cubic PtBaAs, (001) surface plane, 13.6 Å slab; DFT (PBE); mean NN distance 2.725 Å; z_max − z_min of the slab's atomic positions 12.73 Å; minimum interatomic distance 2.411 Å
ordered Hf0.75Ti0.25C [R-3m], phosphorus substitutional on carbon (next to 3 Hf and 3 Ti), 1 out of 16; DFT (PBE); a 3.272 Å; length of lattice vector c 31.90 Å; average bond length at the dopant site (6 nearest neighbors) 2.416 Å; per-atom volume change ΔV/V_0 2.628 %
ordered LiTa0.5Nb0.5O3 [R3], neutral antisite lithium on the niobium sublattice, 40-atom simulation cell, with respect to the elemental phases; DFT (PBE) (remark: doubtful: it includes the strain energy of another functional's geometry); E_f 12.5 eV
Ga4InAlAs6 [Cm], (010) surface plane, 6.1 Å slab; DFT (PBEsol); mean NN distance 2.458 Å; z_max − z_min of the slab's atomic positions 4.788 Å; minimum interatomic distance 2.433 Å
TiGeSi [C2/c], (001) surface plane, 8.6 Å slab; vdW-DF2 (remark: doubtful: it includes the strain energy of another functional's geometry); surface energy per unit area 1.2 J/m^2
Al5Mo [R-3c], neutral molybdenum-site vacancy, Al-rich environment, 48 atoms per supercell; DFT (PBE); E_f 1.5 eV
rock-salt LaAs [Fm-3m], neutral As vacancy, 32-atom cell, La-rich; DFT (PBEsol) (remark: doubtful: it includes the strain energy of another functional's geometry); E_f 0.1 eV
ordered In0.75Ga0.25P0.75Sb0.25 [Pm], neutral antisite antimony on the indium sublattice (next to 3 P and 1 Sb), supercell of 32 atoms; DFT (PBEsol) (remark: doubtful); total spin magnetic moment of the cell 0.165 Bohr magnetons; highest spin magnetic moment among all atomic sites 0.029 Bohr magnetons